Calculated properties

Compound, Space group, System, Method, Remark, Energy relative to the C2 order [meV/atom]
As2O2S, P1, "P1 chemical order, 44% hetero-pairs", PBEsol+D3(BJ), doubtful: it includes the strain energy of another functional's geometry, -19.39